formula & space group & case & theory & remark & result \\
\hline
bare AlN(10-10) & - & band of the Mo-Cl stretch of Cl bonded to Mo (mixed with the motion of the slab's own bonds; one mode per cell) at the reacting site after the step MoO2Cl2 → MoO2Cl* + Cl*, slab model with a cell area of 0.9 nm² & PBEsol & the product may have lower forms; less sure, as it couples to atoms that were held & harmonic wavenumber 411 cm-1 \\
quartz (silica) & P3₂21 & complex formed by an Al dopant on a Si site and a C dopant on an O site (Al_Si–C_O), charge +1, C1 symmetry, local vibrational mode: the only one, mainly a stretch of O-C & r2SCAN & its lab check passed, but had no case like this & harmonic wavenumber 1450 cm-1; harmonic wavenumber (¹³C in place of ¹²C at the defect's C) 1417 cm-1; harmonic wavenumber (¹⁸O in place of ¹⁶O at an O 1.29 Å from the defect's C) 1419 cm-1 \\
β-Si3N4(0001) with 6.0 NH2 and 6.0 NH per nm² & - & band of the scissor of NH2 bonded to Si (3 modes per cell) at the reacting site after the step N-H* + Hf(NEtMe)4 → N-Hf(NEtMe)3* + HNEtMe, 1.5 nm² cell & rev-vdW-DF2 & such values missed their lab check in r2SCAN+rVV10; the product may have lower forms & harmonic wavenumber (intensity-weighted mean) 1498 cm-1 \\
otherwise H-terminated Si(001)-2×1 & - & band of the Ge-Si stretch of SiH3 bonded to Ge (one mode per cell) at the reacting site after the step SiH3CH3(g) → SiH3* + CH3* (at neighbouring atoms of two dimers in one row (bare Ge and bare Ge)), slab model with a cell area of 2.4 nm² & rev-vdW-DF2 & the product may have lower forms & harmonic wavenumber 336 cm-1 \\
InGaZnO₄ (IGZO) & P2/m & complex formed by a Si dopant on a Ga site and a vacant O site (Si_Ga–Va_O), Ga and Zn ordered in rows, charge +1, C1 but nearly Cs symmetry, local vibrational mode: the 3rd highest of 4 & RPBE at r²SCAN's lattice & its lab check passed, but had no case like this & harmonic wavenumber 862 cm-1 \\
4H-silicon carbide & - & complex formed by an interstitial O atom and an interstitial O atom (Oᵢ–Oᵢ), 4H polytype, charge -2, Cs symmetry, local vibrational mode: the only one found about its light atoms, an asymmetric C-O-Si stretch & r2SCAN & - & harmonic wavenumber 1156 cm-1; harmonic wavenumber (¹⁸O in place of ¹⁶O at both of the defect's O) 1114 cm-1; harmonic wavenumber (¹³C in place of ¹²C at a C 1.44 Å from the defect's O) 1145 cm-1 \\
clean Si0.5Ge0.5(001)-2×1 & - & band of the rock of AsH2 bonded to Si (one mode per cell) at the reacting site after the step AsH3(g) → AsH2* + H* (at the two atoms of one dimer (bare Si and bare Si)), slab model with a cell area of 2.5 nm² & PBEsol & the product may have lower forms & harmonic wavenumber 602 cm-1 \\
alpha-aluminum oxide & R-3c & complex formed by a C dopant on an O site and a N dopant on an O site (C_O–N_O), charge +3, C1 symmetry, local vibrational mode: the highest of 2, shared by the defect's C and N & r2SCAN & its lab check passed, but had no case like this & harmonic wavenumber 1501 cm-1; harmonic wavenumber (¹⁵N in place of ¹⁴N at the defect's N) 1479 cm-1; harmonic wavenumber (¹³C in place of ¹²C at the defect's C) 1470 cm-1 \\
gaseous MnI3⁺ & - & sextet, rearranged, cation of: manganese triiodide & ωB97X-D3(BJ) & - & harmonic wavenumber (mode 1 of 6 in ascending order) 21 cm-1; harmonic wavenumber (mode 2 of 6 in ascending order) 34 cm-1; harmonic wavenumber (mode 3 of 6 in ascending order) 108 cm-1; harmonic wavenumber (mode 4 of 6 in ascending order) 109 cm-1; harmonic wavenumber (mode 5 of 6 in ascending order) 239 cm-1; harmonic wavenumber (mode 6 of 6 in ascending order) 343 cm-1 \\
baddeleyite-type hafnia & - & complex formed by an interstitial H atom and an interstitial H atom (Hᵢ–Hᵢ), charge 0, C1 symmetry, local vibrational mode: the 2nd highest of 4, a rattling of H2 mixed with its rotation, which is far from harmonic & PBEsol at r²SCAN's lattice & - & harmonic wavenumber 1212 cm-1 \\
hexagonal lanthana & - & interstitial H atom (Hᵢ), charge +1, Cs symmetry, local vibrational mode: the 3rd highest of 3, a bend or wag of H across its bond to O & r2SCAN & its lab check passed, but had no case like this; the structure may be metastable in r2SCAN; may lie within the host's longitudinal optical band & harmonic wavenumber 563 cm-1 \\
α-germanium & - & complex formed by an interstitial F atom and an interstitial H atom (Fᵢ–Hᵢ), at the measured lattice, charge 0, C3v symmetry, local vibrational mode: the 3rd highest of 3, a bend or wag of H across its bonds to Ge and Ge, 2-fold degenerate & r2SCAN & the structure may be metastable in r2SCAN & harmonic wavenumber 394 cm-1; harmonic wavenumber (64-site cell, one k-point) 395 cm-1 \\
bare Ru(0001) surface & - & band of the Ru-O stretch of O bonded to Mo and Ru (mixed with the skeletal bend at Mo bonded to Cl, two O and three Ru; Mo-Cl stretch of Cl bonded to Mo; the higher in wavenumber of 2 such; one mode per cell) at the reacting site after the step MoO2Cl2 → MoO2Cl* + Cl*, slab model with a cell area of 1.0 nm² & rev-vdW-DF2 & such values missed their lab check in r2SCAN+rVV10; the product may have lower forms & harmonic wavenumber 418 cm-1 \\
gaseous NHF2⁻ & - & doublet, in loosely held pieces, anion of: difluoroamine & ωB97X-D3(BJ) & - & harmonic wavenumber (mode 1 of 6 in ascending order) 173 cm-1; harmonic wavenumber (mode 2 of 6 in ascending order) 400 cm-1; harmonic wavenumber (mode 3 of 6 in ascending order) 869 cm-1; harmonic wavenumber (mode 4 of 6 in ascending order) 969 cm-1; harmonic wavenumber (mode 5 of 6 in ascending order) 1601 cm-1; harmonic wavenumber (mode 6 of 6 in ascending order) 2116 cm-1 \\
α-gallium nitride & - & complex formed by a Ge dopant on a Ga site and the N self-interstitial (Ge_Ga–Nᵢ), charge 0, Cs symmetry, local vibrational mode: the highest of 5, mainly a stretch of N-N & HSE06 at r²SCAN's lattice & - & harmonic wavenumber 1165 cm-1 \\
gaseous PtF3⁺ & - & triplet, cation of: platinum trifluoride & ωB97X-D3(BJ) & a ground state's spin is unsure & harmonic wavenumber (mode 1 of 6 in ascending order) 177 cm-1; harmonic wavenumber (mode 2 of 6 in ascending order) 190 cm-1; harmonic wavenumber (mode 3 of 6 in ascending order) 215 cm-1; harmonic wavenumber (mode 4 of 6 in ascending order) 704 cm-1; harmonic wavenumber (mode 5 of 6 in ascending order) 781 cm-1; harmonic wavenumber (mode 6 of 6 in ascending order) 811 cm-1 \\
gaseous RuClBr2 & - & name: dibromochlororuthenium & ωB97X-D3(BJ) & - & harmonic wavenumber (mode 1 of 6 in ascending order) 64 cm-1; harmonic wavenumber (mode 2 of 6 in ascending order) 69 cm-1; harmonic wavenumber (mode 3 of 6 in ascending order) 91 cm-1; harmonic wavenumber (mode 4 of 6 in ascending order) 280 cm-1; harmonic wavenumber (mode 5 of 6 in ascending order) 320 cm-1; harmonic wavenumber (mode 6 of 6 in ascending order) 424 cm-1 \\
monoclinic ZrO2 & P21/c & interstitial F next to interstitial H, charge +1, C1 symmetry, local vibrational mode: the highest of 2, mainly a stretch of O-H & PBEsol at r²SCAN's lattice & - & harmonic wavenumber 3346 cm-1 \\
gaseous PbOF2⁺ & - & doublet, cation of: difluorooxolead & ωB97X-D3(BJ) & - & harmonic wavenumber (mode 1 of 6 in ascending order) 76 cm-1; harmonic wavenumber (mode 2 of 6 in ascending order) 114 cm-1; harmonic wavenumber (mode 3 of 6 in ascending order) 133 cm-1; harmonic wavenumber (mode 4 of 6 in ascending order) 583 cm-1; harmonic wavenumber (mode 5 of 6 in ascending order) 657 cm-1; harmonic wavenumber (mode 6 of 6 in ascending order) 665 cm-1 \\
gaseous GeFBr & - & name: bromofluorogermylene & ωB97X-D3(BJ) & - & harmonic wavenumber (mode 1 of 3 in ascending order) 187 cm-1; harmonic wavenumber (mode 2 of 3 in ascending order) 310 cm-1; harmonic wavenumber (mode 3 of 3 in ascending order) 679 cm-1 \\